Computed values

According to r²SCAN+rVV10 with HSE06 band edges, the YOF(0001)/cubic ZnS(111)A interface has a VBO (YOF relative to ZnS) of -1.90 eV and a CBO (YOF relative to ZnS) of 1.36 eV.
At the r²SCAN+rVV10 with HSE06 band edges level, the KrF2(112)/CaO2(001) interface shows a VBO (KrF2 relative to CaO2) of -1.93 eV and a CBO (KrF2 relative to CaO2) of -2.40 eV.
At the r²SCAN+rVV10 with HSE06 band edges level, the CaO2(001)/Sr2Ge(100) interface shows a VBO (CaO2 relative to Sr2Ge) of -3.16 eV and a CBO (CaO2 relative to Sr2Ge) of 1.17 eV.
At the r²SCAN+rVV10 with HSE06 band edges level, P-3m1 BaMg2P2(0001) on P42/mnm SnO2(101) shows a VBO (BaMg2P2 relative to SnO2) of 2.40 eV and a CBO (BaMg2P2 relative to SnO2) of 1.30 eV.
According to r²SCAN+rVV10 with HSE06 band edges, the RbErO2(10-14)/Si(111) interface (remark: 4f levels left out) has a VBO (RbErO2 relative to Si) of -3.90 eV and a CBO (RbErO2 relative to Si) of 0.0710 eV.
According to r²SCAN+rVV10 with HSE06 band edges, the NbRuSb(100)/SrS(100) interface has a VBO (NbRuSb relative to SrS) of 2.48 eV and a CBO (NbRuSb relative to SrS) of 0.0612 eV.
According to r²SCAN+rVV10 with HSE06 band edges, P213 RuSi(100) on I4/mmm Ca4As2O(001) has a VBO (RuSi relative to Ca4As2O) of 0.387 eV and a CBO (RuSi relative to Ca4As2O) of -0.776 eV.
At the r²SCAN+rVV10 with HSE06 band edges level, the WS2(0001)/AlN(0001)A interface shows a VBO (WS2 relative to AlN) of 0.755 eV and a CBO (WS2 relative to AlN) of -3.39 eV.
At the r²SCAN+rVV10 with HSE06 band edges level, the La2Zr2O7(110)/Ge(110) interface shows a VBO (La2Zr2O7 relative to Ge) of -3.83 eV and a CBO (La2Zr2O7 relative to Ge) of 1.05 eV.
According to r²SCAN+rVV10 with HSE06 band edges, Pbam Bi2Al4O9(001) on P4mm BaTiO3(100), fit 2 has a VBO (Bi2Al4O9 relative to BaTiO3) of 0.189 eV and a CBO (Bi2Al4O9 relative to BaTiO3) of 0.764 eV.
At the r²SCAN+rVV10 with HSE06 band edges level, the PbSe(100)/Ba2ZnN2(001) interface shows a VBO (PbSe relative to Ba2ZnN2) of 0.774 eV and a CBO (PbSe relative to Ba2ZnN2) of -0.0987 eV.
According to r²SCAN+rVV10 with HSE06 band edges, F-43m InSb(110) on Pnma SrHfO3(001) has a VBO (InSb relative to SrHfO3) of 3.49 eV and a CBO (InSb relative to SrHfO3) of -2.16 eV.
According to r²SCAN+rVV10 with HSE06 band edges, the Ta3N5(001)/Nb2O5(100) interface has a VBO (Ta3N5 relative to Nb2O5) of 2.64 eV and a CBO (Ta3N5 relative to Nb2O5) of 0.767 eV.
According to r²SCAN+rVV10 with HSE06 band edges, the Sr2Nb2O7(010)/Sr2TiO4(001) interface has a VBO (Sr2Nb2O7 relative to Sr2TiO4) of -1.64 eV and a CBO (Sr2Nb2O7 relative to Sr2TiO4) of -1.12 eV.
According to r²SCAN+rVV10 with HSE06 band edges, Fm-3m PrN(100) on Ia-3 Lu2O3(100) (remark: 4f levels left out) has a VBO (PrN relative to Lu2O3) of 2.59 eV and a CBO (PrN relative to Lu2O3) of -2.71 eV.
At the r²SCAN+rVV10 with HSE06 band edges level, the BaTe(100)/Ag2O(100) interface shows a VBO (BaTe relative to Ag2O) of 0.766 eV and a CBO (BaTe relative to Ag2O) of 1.78 eV.
At the r²SCAN+rVV10 with HSE06 band edges level, the orthorhombic CaSnO3(010)/SrHfO3(010) interface shows a VBO (CaSnO3 relative to SrHfO3) of -0.357 eV and a CBO (CaSnO3 relative to SrHfO3) of -1.89 eV.
According to r²SCAN+rVV10 with HSE06 band edges, Fm-3m PbSe(100) on I4/mcm SrS2(001) has a VBO (PbSe relative to SrS2) of 2.03 eV and a CBO (PbSe relative to SrS2) of -0.0300 eV.
According to r²SCAN+rVV10 with HSE06 band edges, the zinc-blende BN(110)/CdCN2(01-12) interface has a VBO (BN relative to CdCN2) of 0.322 eV and a CBO (BN relative to CdCN2) of 2.52 eV.
According to r²SCAN+rVV10 with HSE06 band edges, the Ge(111)/cubic ZrO2(111) interface has a VBO (Ge relative to ZrO2) of 4.23 eV and a CBO (Ge relative to ZrO2) of -0.0897 eV. In the lab, the interface of Ge with ZrO2 shows a valence band offset of 3.36 eV (Ge's edge is the higher, film, X-ray photoemission spectroscopy) and a conduction band offset of 1.76 eV (in size, XPS).
At the r²SCAN+rVV10 with HSE06 band edges level, the ZnTe(110)/KNdTe2(10-11) interface (remark: 4f levels left out) shows a VBO (ZnTe relative to KNdTe2) of -0.0412 eV and a CBO (ZnTe relative to KNdTe2) of 0.404 eV.
According to r²SCAN+rVV10 with HSE06 band edges, the ZnF2(100)/CaO(100) interface, lattice match 2 has a VBO (ZnF2 relative to CaO) of -3.34 eV and a CBO (ZnF2 relative to CaO) of -2.50 eV.
At the r²SCAN+rVV10 with HSE06 band edges level, the Ga7Te10(01-12)/AlAsO4(01-12) interface shows a VBO (Ga7Te10 relative to AlAsO4) of 4.44 eV and a CBO (Ga7Te10 relative to AlAsO4) of -0.306 eV.
At the r²SCAN+rVV10 with HSE06 band edges level, the CsCuO(100)/SiC(100) (F-43m) interface shows a VBO (CsCuO relative to SiC) of -0.266 eV and a CBO (CsCuO relative to SiC) of -0.303 eV.
At the r²SCAN+rVV10 with HSE06 band edges level, the CaIn2P2(0001)/zinc-blende BN(110) interface shows a VBO (CaIn2P2 relative to BN) of 3.22 eV and a CBO (CaIn2P2 relative to BN) of -1.43 eV.
At the r²SCAN+rVV10 with HSE06 band edges level, the hexagonal CdS(10-10)/ThOSe(001) interface shows a VBO (CdS relative to ThOSe) of -0.450 eV and a CBO (CdS relative to ThOSe) of 0.430 eV.
According to r²SCAN+rVV10 with HSE06 band edges, the GaSb(110)/Cu2O(110) interface, lattice match 2 has a VBO (GaSb relative to Cu2O) of 0.855 eV and a CBO (GaSb relative to Cu2O) of -0.483 eV.
At the r²SCAN+rVV10 with HSE06 band edges level, the InP(100)/rhombohedral GeTe(11-20) interface shows a VBO (InP relative to GeTe) of -0.797 eV and a CBO (InP relative to GeTe) of -0.121 eV.
According to r²SCAN+rVV10 with HSE06 band edges, the CaH2(100)/CdSnP2(110) interface has a VBO (CaH2 relative to CdSnP2) of -1.45 eV and a CBO (CaH2 relative to CdSnP2) of 1.48 eV.
At the r²SCAN+rVV10 with HSE06 band edges level, the cubic ZrO2(110)/Zn2SnO4(010) [spinel (110)] interface, lattice match 3 shows a VBO (ZrO2 relative to Zn2SnO4) of -0.809 eV and a CBO (ZrO2 relative to Zn2SnO4) of 1.37 eV.
At the r²SCAN+rVV10 with HSE06 band edges level, the SmSI(0001)/InSe(0001) (P-6m2) interface (remark: 4f levels left out) shows a VBO (SmSI relative to InSe) of -1.06 eV and a CBO (SmSI relative to InSe) of 1.01 eV.
At the r²SCAN+rVV10 with HSE06 band edges level, the SrMg2As2(10-11)/BeAl2O4(100) interface shows a VBO (SrMg2As2 relative to BeAl2O4) of 3.34 eV and a CBO (SrMg2As2 relative to BeAl2O4) of -3.21 eV.